Calculated properties

When tetragonal AlCd₂CuTe₄ (space group I-42m) is calculated with DFT (r2SCAN), the energy of formation is -0.48 eV per atom.